Task: estimate the r²SCAN linear response, Monte Carlo result for Mn5Co8Ge3 [Pm-3m, No. 221] (transition: Curie).
Answer: TC (linear response) 941 K

Q: What does LDA linear response, Monte Carlo give for YFe2Br [P-3m1] (transition: Curie)?
A: The TC (linear response) is 208 K.

Task: estimate the PBE+U linear response, Monte Carlo result for CuCrF6 [R-3] (transition: Curie).
Answer: TC (linear response) 395 K

Task: estimate the r²SCAN linear response, Monte Carlo result for BaMn2ThO6 [P4/mmm, No. 123] (transition: Curie).
Answer: TC (linear response) 574 K

Task: estimate the PBE linear response, Monte Carlo result for L21 Co2TiSi (transition: Curie).
Answer: TC (linear response) 498 K
As measured, Co2TiSi (Fm-3m) has a Curie temperature of 380 K (L2_1).

Task: estimate the r²SCAN+U linear response, Monte Carlo result for inverse spinel CoFe2O4 [Imma, No. 74] (transition: Curie).
Answer: TC (linear response) 687 K
Measurements on CoFe2O4 (Fd-3m) find a Curie temperature of 793 K (bulk).

Q: What does PBE+U linear response, Monte Carlo give for NaCuNiF6 [R3, No. 146] (transition: Curie)?
A: The TC (linear response) is 544 K.

Q: What does r²SCAN linear response, Monte Carlo give for Fe3CrO6 [C2]?
A: The TC (linear response) is 611 K.

Q: What does r²SCAN linear response, Monte Carlo give for Fe3O2F5 [P-1, No. 2] (transition: Curie)?
A: The TC (linear response) is 614 K.

Task: estimate the PBE linear response, Monte Carlo result for NiRhO3 [R-3, No. 148] (transition: Curie).
Answer: TC (linear response) 254 K

Task: estimate the r²SCAN linear response, Monte Carlo result for MnCo2PdN [P4/mmm, No. 123] (transition: Curie).
Answer: TC (linear response) 910 K

Q: What does r²SCAN linear response, Monte Carlo give for MnCo3C [Pm-3m, No. 221] (transition: Curie)?
A: The TC (linear response) is 891 K.

Task: estimate the r²SCAN linear response, Monte Carlo result for Mn2RhPt [Fm-3m, No. 225] (transition: Curie).
Answer: TC (linear response) 430 K

Q: What does r²SCAN linear response, Monte Carlo give for FeMoCl6 [Cc, No. 9] (transition: Curie)?
A: The TC (linear response) is 179 K.

Task: estimate the r²SCAN+U linear response, Monte Carlo result for Ca3Co3Fe2O12 [Ia-3d, No. 230] (transition: Curie).
Answer: TC (linear response) 770 K

Task: estimate the PBE+U linear response, Monte Carlo result for Ba2CrOsO6 [Fm-3m, No. 225] (transition: Curie).
Answer: TC (linear response) 488 K